Relaxed structures from a DFT study of Mo at the Σ3 (112)[1-10] symmetric tilt grain boundary in fcc Ir

They can include metastable forms and reference structures, such as a clean host or a free molecule. Learned potentials proposed many of the starting structures, and made any amorphous part.

A slab (Ir127Mo), relaxed in r2SCAN with the first 16 atoms held:
128
Lattice="5.4376 6.6597 0 -5.4376 6.6597 0 0 0 37.24" pbc="T T F"
Ir -2.042 2.775 17.245
Ir 0.677 2.776 17.245
Ir -2.042 9.435 17.245
Ir 0.677 9.435 17.245
Ir -3.402 4.942 18.081
Ir -0.683 4.942 18.081
Ir 2.036 4.942 18.081
Ir -0.683 11.602 18.081
Ir -0.683 1.612 19.157
Ir -3.402 8.273 19.157
Ir -0.683 8.272 19.157
Ir 2.036 8.272 19.157
Ir -4.761 6.105 19.993
Ir -2.042 6.105 19.993
Ir 0.677 6.106 19.993
Ir 3.396 6.105 19.993
Ir -2.045 5.099 6.496
Ir 0.674 5.099 6.496
Ir 3.393 5.099 6.496
Ir 0.674 11.759 6.496
Ir -3.404 7.229 7.211
Ir -0.685 7.229 7.211
Ir 2.034 7.229 7.211
Ir 4.752 7.229 7.211
Ir -2.045 2.769 7.836
Ir 0.674 2.769 7.836
Ir -2.045 9.428 7.837
Ir 0.674 9.428 7.837
Ir -3.405 4.985 8.716
Ir -0.686 4.985 8.716
Ir 2.033 4.985 8.716
Ir -0.686 11.645 8.716
Ir -4.764 7.242 9.529
Ir -2.045 7.242 9.529
Ir 0.674 7.242 9.529
Ir 3.392 7.242 9.529
Ir -0.685 2.787 10.232
Ir 2.033 2.787 10.232
Ir -0.685 9.447 10.232
Ir 2.034 9.447 10.232
Ir -2.044 4.992 11.042
Ir 0.675 4.992 11.042
Ir 3.394 4.992 11.042
Ir 0.675 11.652 11.042
Ir -3.403 7.211 11.854
Ir -0.684 7.212 11.854
Ir 2.035 7.211 11.854
Ir 4.753 7.211 11.854
Ir -2.043 2.788 12.585
Ir 0.676 2.788 12.585
Ir -2.043 9.448 12.585
Ir 0.676 9.448 12.585
Ir -3.404 5.007 13.41
Ir -0.685 5.007 13.409
Ir 2.034 5.007 13.41
Ir -0.685 11.666 13.409
Ir -4.761 7.215 14.217
Ir -2.042 7.215 14.216
Ir 0.677 7.215 14.216
Ir 3.395 7.215 14.216
Ir -0.683 2.771 14.918
Ir 2.035 2.772 14.917
Ir -0.683 9.431 14.918
Ir 2.035 9.431 14.917
Ir -2.041 5.003 15.782
Ir 0.677 5.003 15.782
Ir 3.396 5.003 15.782
Ir 0.677 11.663 15.782
Ir -3.402 7.196 16.609
Ir -0.683 7.197 16.609
Ir 2.036 7.196 16.609
Ir 4.755 7.196 16.61
Ir -0.683 3.866 20.643
Ir 2.037 3.866 20.629
Ir -0.683 10.525 20.625
Ir 2.035 10.525 20.629
Ir 0.678 1.67 21.458
Ir -2.041 8.332 21.457
Ir 0.677 8.333 21.457
Ir 3.396 8.33 21.458
Ir -3.404 6.101 22.317
Ir -0.683 6.105 22.318
Ir 2.037 6.101 22.317
Ir 4.754 6.1 22.317
Ir -2.041 3.886 23.018
Ir 0.675 3.885 23.018
Ir -2.04 10.545 23.022
Ir 0.674 10.545 23.022
Ir -0.685 1.676 23.835
Ir -3.401 8.334 23.832
Ir -0.685 8.34 23.835
Ir 2.031 8.334 23.831
Ir -2.045 6.122 24.649
Ir 0.677 6.122 24.649
Ir -4.762 6.115 24.655
Ir 3.395 6.115 24.656
Ir -0.684 3.883 25.38
Ir 2.023 3.883 25.359
Ir -0.684 10.546 25.396
Ir 2.045 10.542 25.358
Ir 0.68 1.665 26.2
Ir -2.041 8.328 26.201
Ir 0.672 8.328 26.201
Ir 3.389 8.325 26.2
Ir -3.404 6.118 27.003
Ir -0.685 6.094 26.985
Ir 2.034 6.118 27.003
Ir 4.752 6.117 27.009
Ir -2.054 3.911 27.699
Ir 0.681 3.912 27.699
Ir -2.029 10.574 27.763
Ir 0.658 10.575 27.762
Ir -0.687 1.656 28.529
Ir -3.394 8.33 28.529
Ir -0.686 8.326 28.538
Ir 2.023 8.33 28.529
Ir -4.771 6.111 29.395
Ir -2.039 6.091 29.374
Ir 0.67 6.09 29.374
Ir 3.4 6.111 29.395
Ir -0.685 3.903 30.028
Ir 2.02 3.892 30.041
Mo -0.685 10.518 30.022
Ir 2.047 10.553 30.04
Ir 0.664 1.773 30.757
Ir -2.051 8.437 30.764
Ir 0.682 8.436 30.764
Ir 3.403 8.434 30.757

A slab (Ir127Mo), relaxed in r2SCAN with the first 16 atoms held:
128
Lattice="5.4376 6.6597 0 -5.4376 6.6597 0 0 0 37.24" pbc="T T F"
Ir -2.042 2.775 17.245
Ir 0.677 2.776 17.245
Ir -2.042 9.435 17.245
Ir 0.677 9.435 17.245
Ir -3.402 4.942 18.081
Ir -0.683 4.942 18.081
Ir 2.036 4.942 18.081
Ir -0.683 11.602 18.081
Ir -0.683 1.612 19.157
Ir -3.402 8.273 19.157
Ir -0.683 8.272 19.157
Ir 2.036 8.272 19.157
Ir -4.761 6.105 19.993
Ir -2.042 6.105 19.993
Ir 0.677 6.106 19.993
Ir 3.396 6.105 19.993
Ir -2.045 5.098 6.496
Ir 0.674 5.098 6.496
Ir 3.393 5.098 6.496
Ir 0.674 11.758 6.496
Ir -3.404 7.229 7.212
Ir -0.686 7.229 7.212
Ir 2.033 7.229 7.212
Ir 4.752 7.229 7.212
Ir -2.045 2.768 7.837
Ir 0.674 2.768 7.836
Ir -2.045 9.428 7.837
Ir 0.674 9.428 7.836
Ir -3.405 4.984 8.716
Ir -0.687 4.984 8.716
Ir 2.032 4.984 8.716
Ir -0.687 11.644 8.716
Ir -4.764 7.242 9.529
Ir -2.046 7.242 9.529
Ir 0.673 7.242 9.529
Ir 3.392 7.242 9.529
Ir -0.685 2.787 10.232
Ir 2.033 2.787 10.232
Ir -0.686 9.446 10.232
Ir 2.033 9.446 10.232
Ir -2.044 4.992 11.042
Ir 0.675 4.992 11.042
Ir 3.394 4.992 11.042
Ir 0.675 11.652 11.042
Ir -3.403 7.211 11.854
Ir -0.685 7.211 11.854
Ir 2.034 7.211 11.854
Ir 4.753 7.211 11.854
Ir -2.043 2.788 12.585
Ir 0.676 2.788 12.585
Ir -2.043 9.447 12.585
Ir 0.676 9.447 12.585
Ir -3.404 5.006 13.409
Ir -0.685 5.006 13.409
Ir 2.034 5.007 13.41
Ir -0.685 11.666 13.41
Ir -4.761 7.215 14.216
Ir -2.042 7.215 14.217
Ir 0.676 7.215 14.216
Ir 3.395 7.215 14.217
Ir -0.683 2.771 14.917
Ir 2.035 2.772 14.917
Ir -0.683 9.431 14.918
Ir 2.035 9.431 14.917
Ir -2.042 5.003 15.782
Ir 0.677 5.003 15.782
Ir 3.396 5.004 15.782
Ir 0.677 11.663 15.782
Ir -3.402 7.197 16.61
Ir -0.683 7.197 16.61
Ir 2.036 7.196 16.609
Ir 4.755 7.197 16.609
Ir -0.683 3.866 20.63
Ir 2.036 3.867 20.629
Ir -0.683 10.527 20.629
Ir 2.036 10.526 20.63
Ir 0.676 1.673 21.456
Ir -2.042 8.336 21.454
Ir 0.678 8.333 21.456
Ir 3.396 8.331 21.456
Ir -3.402 6.102 22.315
Ir -0.684 6.102 22.315
Ir 2.038 6.1 22.32
Ir 4.751 6.1 22.32
Ir -2.043 3.882 23.023
Ir 0.678 3.884 23.024
Ir -2.043 10.547 23.029
Ir 0.674 10.544 23.024
Ir -0.684 1.674 23.833
Ir -3.403 8.337 23.83
Ir -0.686 8.338 23.829
Ir 2.033 8.334 23.833
Ir -4.751 6.117 24.63
Ir -2.043 6.117 24.647
Ir 0.665 6.117 24.63
Ir 3.395 6.118 24.663
Ir -0.681 3.881 25.389
Ir 2.035 3.885 25.388
Ir -0.685 10.545 25.388
Ir 2.032 10.541 25.39
Ir 0.674 1.658 26.2
Ir -2.043 8.306 26.19
Ir 0.676 8.319 26.199
Ir 3.394 8.325 26.203
Ir -3.41 6.112 26.996
Ir -0.68 6.112 26.996
Ir 2.054 6.12 27.041
Ir 4.731 6.119 27.04
Ir -2.045 3.916 27.715
Ir 0.689 3.921 27.713
Ir -2.045 10.567 27.721
Ir 0.659 10.581 27.713
Ir -0.685 1.654 28.528
Ir -3.403 8.301 28.521
Ir -0.688 8.301 28.52
Ir 2.031 8.314 28.527
Ir -4.776 6.087 29.392
Ir -2.044 6.091 29.415
Ir 0.687 6.086 29.393
Mo 3.393 6.125 29.406
Ir -0.67 3.9 30.024
Ir 2.034 3.888 30.034
Ir -0.687 10.546 30.034
Ir 2.018 10.559 30.024
Ir -2.045 8.418 30.743
Ir 0.654 1.74 30.752
Ir 0.695 8.4 30.752
Ir 3.393 8.402 30.764
